Computed values

HfPtSe3Te in Cm, sheet, 2 layers | rVV10 | average DOS within approximately ±0.2 eV of the Fermi level 0.191 states/eV per atom
Hf4ZnGa in P4/mcc, (101) surface, 4.0 Å film | DFT-HSE06 | average DOS within approximately ±0.2 eV of the Fermi level 0.751 states/eV per atom
Ni5Al3 in Pbam, (100) surface, 7.4 Å film | r2SCAN+rVV10 | average DOS within approximately ±0.2 eV of the Fermi level 0.568 states/eV per atom
Ta5W4Zn, slab cut parallel to the (101) plane, t_film ≈ 13 Å, surface ∥ parent {510}_cubic, outermost Ta → Hf | vdW-DF3-opt2 | average DOS within approximately ±0.2 eV of the Fermi level 0.738 states/eV per atom
orthorhombic B2Fe5 in Cmmm, (100) facet, 4.3 Å thin film | AM05 | average DOS within approximately ±0.2 eV of the Fermi level 1.126 states/eV per atom | spin polarization P close to the Fermi level -58.18 % | highest spin magnetic moment among all atomic sites 3.092 μB
orthorhombic BiInMg in Pnma, (001) facet, 12.8 Å thin film | v2-sregTM | average DOS within approximately ±0.2 eV of the Fermi level 0.276 states/eV per atom
tetragonal InRh2Y3 in P4/mmm, (110) facet, 9.5 Å thin film | DFT-PBEsol (remark: doubtful) | average DOS within approximately ±0.2 eV of the Fermi level 0.781 states/eV per atom
rhombohedral Mo4Ti in R-3m, (0001) facet, 4.5 Å thin film | optB86b-vdW | average DOS within approximately ±0.2 eV of the Fermi level 1.393 states/eV per atom
Ni3CuSn3 in Cm | TM | average DOS within approximately ±0.2 eV of the Fermi level 0.531 states/eV per atom
monoclinic Mo4NbSSe9 in Cm, free-standing 2D crystal, 2L | rVV10 | average DOS within approximately ±0.2 eV of the Fermi level 0.414 states/eV per atom
tetragonal Hg5Mn2 in P4/mbm, (100) facet, 14.6 Å thin film | DFT (LDA) | average DOS within approximately ±0.2 eV of the Fermi level 0.661 states/eV per atom | spin polarization P close to the Fermi level -52.74 % | highest spin magnetic moment among all atomic sites 3.854 μB
CoNiSi2 in P21, (100) surface, 13.2 Å film | r2SCAN+rVV10 | average DOS within approximately ±0.2 eV of the Fermi level 0.307 states/eV per atom
rhombohedral ordered Hf0.5Zr0.5Cu3 in R-3, (11-20) facet, 11.1 Å thin film | DFT-PBEsol | average DOS within approximately ±0.2 eV of the Fermi level 0.483 states/eV per atom
Pd2InAl in P4/mmm, (110) surface, 13.0 Å film | DFT-r2SCAN (remark: doubtful) | average DOS within approximately ±0.2 eV of the Fermi level 0.338 states/eV per atom
tetragonal MgNiRh2 in I-4m2, (100) facet, 7.5 Å thin film | OFR2 | average DOS within approximately ±0.2 eV of the Fermi level 1.248 states/eV per atom
cubic MoRuVW in F-43m, (110) facet, 8.7 Å thin film | DFT-HSE06 | average DOS within approximately ±0.2 eV of the Fermi level 0.639 states/eV per atom
orthorhombic N3NbZr3 in Cmcm, (001) facet, 9.2 Å thin film | r2SCAN+SOC | average DOS within approximately ±0.2 eV of the Fermi level 0.514 states/eV per atom
ScNi2P2 in I4/mmm | vdW-DF | average DOS within approximately ±0.2 eV of the Fermi level 0.306 states/eV per atom
InBi3Te4 in I4/mmm, (100) surface, 6.4 Å film | HSE03 (remark: doubtful) | average DOS within approximately ±0.2 eV of the Fermi level 0.672 states/eV per atom
AlGa2Pd2, slab cut parallel to the (10-10) plane, approximately 11 Å thick, indexed in the unit cell of the ordered structure | TM | average DOS within approximately ±0.2 eV of the Fermi level 0.397 states/eV per atom
hexagonal CoGeTi in P63mc, (10-10) facet, 6.9 Å thin film | DFT-PBEsol | average DOS within approximately ±0.2 eV of the Fermi level 1.237 states/eV per atom
terbium diboride, slab cut parallel to the (11-20) plane, approximately 8 Å thick, with Sc on the outermost Tb sites | DFT-PBEsol | average DOS within approximately ±0.2 eV of the Fermi level 1.154 states/eV per atom | spin polarization P close to the Fermi level -73.18 % | highest spin magnetic moment among all atomic sites 6.059 μB
trigonal potassium hexachloroniobate(IV) in P-3m1 | r2SCAN+SOC | average DOS within approximately ±0.2 eV of the Fermi level 1.033 states/eV per atom
cubic GaInLaY in F-43m, (110) facet, 5.3 Å thin film | rMS-RPBEl | average DOS within approximately ±0.2 eV of the Fermi level 1.072 states/eV per atom